compound, system, functional, remark, result
reaction Ir(C2H4)2(Cp)* + O* → Ir(cyclo[CCHCHCHCH])(C2H4)2* + OH* on Ir(111) precovered with 5.0 O per nm², in-plane cell area 1.61 nm², harmonic transition-state theory on r²SCAN+rVV10//rev-vdW-DF2, "the same calculation in rev-vdW-DF2 missed its lab check on clean surfaces' barriers; a lower path, on which other bonds change too, may exist; may be too fast, as any rise to the separated fragments isn't counted", "log10 of the site-normalized forward rate constant in s⁻¹ at unit coverages, 200 °C 7.3; log10 of the site-normalized forward rate constant in s⁻¹ at unit coverages, 300 °C 8.3; log10 of the site-normalized forward rate constant in s⁻¹ at unit coverages, 400 °C 9.0"
the reaction H2O* → OH* + H* on Rh(211) precovered with 1.7 hfac per nm², "1.78 nm² cell, hfac: hexafluoroacetylacetonate", harmonic transition-state theory on optB88-vdW//rev-vdW-DF2, the same calculation in rev-vdW-DF2 missed its lab check on clean surfaces' barriers; the layer rearranges into a lower form than its reference; the layer has a lower arrangement that the search missed; counts from the reactant's rearranged layer; the search may have missed a lower arrangement of the layer, log10 k_f(200 °C) in s⁻¹ 3.1; log10 k_f(300 °C) in s⁻¹ 4.8; log10 k_f(400 °C) in s⁻¹ 6.1
reaction Ti(N(CH3)2)2Cl2* → Ti(N(CH3)2)Cl2* + N(CH3)2* on Si-terminated C54-TiSi2(111) precovered with 17.6 Ti per nm², in-plane cell area 1.36 nm², harmonic transition-state theory on rev-vdW-DF2, "this method missed its lab check on clean surfaces' barriers; the program warned about an electronic state; an adsorbed state may be short-lived; it may split as it lands; may be too fast, as any rise to the separated fragments isn't counted", log10 k_f(200 °C) in s⁻¹ 11.0; log10 k_f(300 °C) in s⁻¹ 11.4; log10 k_f(400 °C) in s⁻¹ 11.6
the reaction SiFN(CH3)2* → SiN(CH3)2* + F* on Si-terminated Mo5Si3(110), -, harmonic transition-state theory on optB88-vdW//rev-vdW-DF2, the same calculation in rev-vdW-DF2 missed its lab check on barriers, log10 k_f(200 °C) in s⁻¹ 5.1; log10 k_f(300 °C) in s⁻¹ 6.4; log10 k_f(400 °C) in s⁻¹ 7.4; base-10 logarithm of the per-site reverse rate constant in s⁻¹ at 300 °C and unit coverages 8.7
reaction MoO2(acac)2* → MoO2(CH3C(O)CHC(CH2)O)(acac)* + H* on Mo(321) precovered with 5.4 Al per nm², "1.67 nm² cell, acac: acetylacetonate", harmonic transition-state theory on r²SCAN+rVV10//rev-vdW-DF2, "the same calculation in rev-vdW-DF2 missed its lab check on clean surfaces' barriers; may be too fast, as any rise to the separated fragments isn't counted", log10 k_f(200 °C) in s⁻¹ 12.1; log10 k_f(300 °C) in s⁻¹ 12.3; log10 k_f(400 °C) in s⁻¹ 12.4; base-10 logarithm of the reactive sticking coefficient at 300 °C 0.0
elementary step MoOCl4* → MoOCl3* + Cl* on the Si termination of tetragonal MoSi2(112) at 5.6 nm⁻² I precoverage, in-plane cell area 1.24 nm², harmonic transition-state theory on RPBE//rev-vdW-DF2, "the surface itself rearranges; the layer rearranges into a higher form than its reference, and a lower one may exist; the search may have missed a lower arrangement of the layer; may be too fast, as any rise to the separated fragments isn't counted; the reactant is unbound in this method, so this means little", log10 k_f(200 °C) in s⁻¹ 12.0; log10 k_f(300 °C) in s⁻¹ 12.2; log10 k_f(400 °C) in s⁻¹ 12.3
elementary step Ru(CH3C(O)CHC(CH2)O)(acac)2* -> Ru(acac)2* + CH3C(O)CHC(CH2)O* over Ru(10-11), acac: acetylacetonate, harmonic transition-state theory on rev-vdW-DF2, "this method missed its lab check on barriers; close to its periodic image, so may depend on the cell's size", log10 k_f(200 °C) in s⁻¹ 2.3; log10 k_f(300 °C) in s⁻¹ 4.3; log10 k_f(400 °C) in s⁻¹ 5.7
the reaction Ni(acac)2* → Ni(acac)* + acac* on Ni/Si-terminated NiSi(111) precovered with 2.6 Si per nm², "1.54 nm² cell, acac: acetylacetonate", harmonic transition-state theory on RPBE//rev-vdW-DF2, "DFT didn't follow the whole path; may be too fast, as any rise to the separated fragments isn't counted; the reactant is unbound in this method, so this means little", log10 k_f(200 °C) in s⁻¹ 13.0; log10 k_f(300 °C) in s⁻¹ 13.1; log10 k_f(400 °C) in s⁻¹ 13.1
SiH3Cl* → SiH2Cl* + H* reaction on CO-precovered (6.2 CO/nm²) RuSi(110) of CsCl type with Ru/Si termination, in-plane cell area 0.97 nm², harmonic transition-state theory on r²SCAN+rVV10//rev-vdW-DF2, the same calculation in rev-vdW-DF2 missed its lab check on clean surfaces' barriers; it may split as it lands, log10 k_f(200 °C) in s⁻¹ 6.3; log10 k_f(300 °C) in s⁻¹ 7.5; log10 k_f(400 °C) in s⁻¹ 8.3
"loss of one I atom from adsorbed AlHI2 to the surface, forming AlHI* and I*, on Al-terminated NiAl(100)", -, harmonic transition-state theory on RPBE//rev-vdW-DF2, the saddle has no imaginary mode on a rigid slab; an earlier saddle may be higher, log10 k_f(200 °C) in s⁻¹ 12.5; log10 k_f(300 °C) in s⁻¹ 12.5; log10 k_f(400 °C) in s⁻¹ 12.5; base-10 logarithm of the per-site reverse rate constant in s⁻¹ at 300 °C and unit coverages 7.4; base-10 logarithm of the reactive sticking coefficient at 300 °C 0.0
reaction SiH2I2* → SiH2I* + I* on Si-terminated PtSi(011) (axes b < a < c) precovered with 3.8 CH3 per nm², in-plane cell area 1.58 nm², harmonic transition-state theory on RPBE//rev-vdW-DF2, "the reactant is unbound in this method, so this means little", log10 k_f(200 °C) in s⁻¹ 9.1; log10 k_f(300 °C) in s⁻¹ 9.7; log10 k_f(400 °C) in s⁻¹ 10.1
the reaction CH2OH* → HCHO* + H* on N-terminated ε-TaN(10-11), -, harmonic transition-state theory on RPBE//rev-vdW-DF2, -, log10 k_f(200 °C) in s⁻¹ 10.0; log10 k_f(300 °C) in s⁻¹ 10.5; log10 k_f(400 °C) in s⁻¹ 10.8; base-10 logarithm of the per-site reverse rate constant in s⁻¹ at 300 °C and unit coverages -5.0
the reaction Ti(N(CH3)2)2Cl2* → Ti(CH3NCH2)(N(CH3)2)Cl2* + H* on Al-terminated γ-TiAl(110) precovered with 5.8 C2H5 per nm², 1.37 nm² cell, harmonic transition-state theory on RPBE//rev-vdW-DF2, "the surface itself rearranges; may include a further rebuilding of the surface; may be too fast, as any rise to the separated fragments isn't counted; the reactant is unbound in this method, so this means little", log10 k_f(200 °C) in s⁻¹ -15.6; log10 k_f(300 °C) in s⁻¹ -10.8; log10 k_f(400 °C) in s⁻¹ -7.3
reaction Hf(NH2)Cp2* → HfCp2* + NH2* on Hf/N-terminated HfN(100), -, harmonic transition-state theory on RPBE//rev-vdW-DF2, -, log10 k_f(200 °C) in s⁻¹ 2.4; log10 k_f(300 °C) in s⁻¹ 4.3; log10 k_f(400 °C) in s⁻¹ 5.6; base-10 logarithm of the per-site reverse rate constant in s⁻¹ at 300 °C and unit coverages 7.6
reaction Si2H6* + Br* → SiH3SiH2* + HBr* on Sc/Si-terminated ScSi(010) (axes c < a < b), -, harmonic transition-state theory on RPBE//rev-vdW-DF2, "no saddle, and the path may rise further", "log10 of the site-normalized forward rate constant in s⁻¹ at unit coverages, 200 °C -16.3; log10 of the site-normalized forward rate constant in s⁻¹ at unit coverages, 300 °C -10.8; log10 of the site-normalized forward rate constant in s⁻¹ at unit coverages, 400 °C -7.0; base-10 logarithm of the per-site reverse rate constant in s⁻¹ at 300 °C and unit coverages 8.2"
reaction Ru(C6H6)(chd)* → Ru(cyclo[CH2CHCHCHCHCH])(C6H6)* + H* on Al-terminated RuAl(100) precovered with 4.3 C2H5 per nm², "1.61 nm² cell, chd: 1,3-cyclohexadiene", harmonic transition-state theory on RPBE//rev-vdW-DF2, "may be too fast, as any rise to the separated fragments isn't counted; the reactant is unbound in this method, so this means little", log10 k_f(200 °C) in s⁻¹ -1.5; log10 k_f(300 °C) in s⁻¹ 0.9; log10 k_f(400 °C) in s⁻¹ 2.6
reaction [CH3][N]1[SiH]2[N]([CH3])[C]12[CH3]* → cyclo[C(CH3)N(CH3)SiHN(CH3)]* on Ni(111), -, harmonic transition-state theory on RPBE//rev-vdW-DF2, it probably has a faster way to split; further bonds break past the saddle, log10 k_f(200 °C) in s⁻¹ -4.2; log10 k_f(300 °C) in s⁻¹ -1.5; log10 k_f(400 °C) in s⁻¹ 0.3; base-10 logarithm of the reactive sticking coefficient at 300 °C 0.0
reaction Rh(CH2CHCH2)(CO)2* → Rh(CO)2* + CH2CHCH2* on Si-terminated MnP-type RhSi(011) (axes b < a < c) precovered with 12.6 H per nm², in-plane cell area 1.58 nm², harmonic transition-state theory on r²SCAN+rVV10//rev-vdW-DF2, "the same calculation in rev-vdW-DF2 missed its lab check on clean surfaces' barriers; the layer rearranges into a higher form than its reference, and a lower one may exist; the surface itself rearranges; only an estimate, as no saddle converged; may be too fast, as any rise to the separated fragments isn't counted", log10 k_f(200 °C) in s⁻¹ 8.0; log10 k_f(300 °C) in s⁻¹ 9.1; log10 k_f(400 °C) in s⁻¹ 9.8
reaction CpH* → (Cp)* + H* on Al-terminated D023-ZrAl3(110), -, harmonic transition-state theory on optB88-vdW//rev-vdW-DF2, the same calculation in rev-vdW-DF2 missed its lab check on barriers, log10 k_f(200 °C) in s⁻¹ 4.6; log10 k_f(300 °C) in s⁻¹ 6.1; log10 k_f(400 °C) in s⁻¹ 7.2; base-10 logarithm of the per-site reverse rate constant in s⁻¹ at 300 °C and unit coverages 2.7; base-10 logarithm of the reactive sticking coefficient at 300 °C -0.9
"IrCl(CO)3(ads) → Ir(CO)3(ads) + Cl(ads) on Si-terminated IrSi(011), axes b < a < c, at an H precoverage of 10.2 nm⁻²", in-plane cell area 1.57 nm², harmonic transition-state theory on optB88-vdW//rev-vdW-DF2, "the same calculation in rev-vdW-DF2 missed its lab check on clean surfaces' barriers; the layer rearranges into a higher form than its reference, and a lower one may exist; may be too fast, as any rise to the separated fragments isn't counted", log10 k_f(200 °C) in s⁻¹ 4.8; log10 k_f(300 °C) in s⁻¹ 5.9; log10 k_f(400 °C) in s⁻¹ 6.6
the reaction H2* + Cl* → HCl* + H* on Ni-terminated δ-Ni2Si(100) (axes b < a < c) precovered with 5.7 Cl per nm², 1.05 nm² cell, harmonic transition-state theory on r²SCAN+rVV10//rev-vdW-DF2, the same calculation in rev-vdW-DF2 missed its lab check on clean surfaces' barriers, "log10 of the site-normalized forward rate constant in s⁻¹ at unit coverages, 200 °C 1.1; log10 of the site-normalized forward rate constant in s⁻¹ at unit coverages, 300 °C 3.1; log10 of the site-normalized forward rate constant in s⁻¹ at unit coverages, 400 °C 4.5"
bond-breaking step that turns adsorbed CH2C(C)NH2 into adsorbed CHC(C)NH2 plus hydrogen adatom on Co/Si-terminated CoSi2(110), -, harmonic transition-state theory on RPBE//rev-vdW-DF2, -, log10 k_f(200 °C) in s⁻¹ 11.5; log10 k_f(300 °C) in s⁻¹ 12.0; log10 k_f(400 °C) in s⁻¹ 12.3; base-10 logarithm of the per-site reverse rate constant in s⁻¹ at 300 °C and unit coverages 9.4
reaction Al(acac)Cl2* → AlCl2* + acac* on Al/Cu-terminated η2-CuAl(001) (axes b < c < a), acac: acetylacetonate, harmonic transition-state theory on r²SCAN+rVV10//rev-vdW-DF2, "the same calculation in rev-vdW-DF2 missed its lab check on barriers; the saddle has no imaginary mode on a rigid slab; the barrier may be too low, as DFT didn't follow the whole path", log10 k_f(200 °C) in s⁻¹ -5.0; log10 k_f(300 °C) in s⁻¹ -1.8; log10 k_f(400 °C) in s⁻¹ 0.5; base-10 logarithm of the per-site reverse rate constant in s⁻¹ at 300 °C and unit coverages 4.5; base-10 logarithm of the reactive sticking coefficient at 300 °C -0.2
the reaction SiFI2* → SiFI* + I* on Si-terminated HfSi(210) (axes b < c < a), -, harmonic transition-state theory on optB88-vdW//rev-vdW-DF2, the same calculation in rev-vdW-DF2 missed its lab check on barriers, log10 k_f(200 °C) in s⁻¹ 11.8; log10 k_f(300 °C) in s⁻¹ 11.9; log10 k_f(400 °C) in s⁻¹ 12.0; base-10 logarithm of the per-site reverse rate constant in s⁻¹ at 300 °C and unit coverages 12.2